DFT results

WMo2Pt (Ama2) by PBEsol => mean density of states in a window of roughly ±0.2 eV centred on E_F 0.920 states/eV per atom, Hill-averaged shear modulus G_H 102.2 GPa, Hill Young's modulus E_H 275.4 GPa, Poisson's ratio (Voigt–Reuss–Hill average) 0.347, aggregate compressional wave velocity V_P 5.313 km s⁻¹, v_t (polycrystal) 2.570 km s⁻¹
MgAgCu2 (I4/mmm) by LDA => mean density of states in a window of roughly ±0.2 eV centred on E_F 0.287 states/eV per atom, mean Fermi velocity ⟨v_F⟩ 11.62 10⁵ m/s
HfPt4 (I4/m), in the unit cell of VPt4 by r2SCAN => mean density of states in a window of roughly ±0.2 eV centred on E_F 0.850 states/eV per atom
Ni2CuSn (I4/mmm) by SCAN+rVV10 => mean density of states in a window of roughly ±0.2 eV centred on E_F 0.512 states/eV per atom, mean Fermi velocity ⟨v_F⟩ 5.500 10⁵ m/s
tetragonal diplatinum silicide by HSEsol => mean density of states in a window of roughly ±0.2 eV centred on E_F 0.203 states/eV per atom, mean Fermi velocity ⟨v_F⟩ 12.64 10⁵ m/s
Ca2Pt3Si (R-3m) by r2SCAN => mean density of states in a window of roughly ±0.2 eV centred on E_F 0.438 states/eV per atom, orientationally averaged unscreened plasma frequency 4.935 eV, intraband plasma frequency ω_p (E ∥ ab) 3.988 eV, Drude ħω_p (c-axis component) 6.424 eV, orientation-averaged ρλ product 13.39 10⁻¹⁶ Ω m², ab-plane ρ × λ 19.21 10⁻¹⁶ Ω m²
ScLiZnAl (F-43m) by r2SCAN => mean density of states in a window of roughly ±0.2 eV centred on E_F 0.354 states/eV per atom, mean Fermi velocity ⟨v_F⟩ 6.188 10⁵ m/s, orientationally averaged unscreened plasma frequency 4.695 eV, orientation-averaged ρλ product 13.53 10⁻¹⁶ Ω m²
Au2InZn3 (P-4m2) by LDA (remark: doubtful) => mean density of states in a window of roughly ±0.2 eV centred on E_F 0.305 states/eV per atom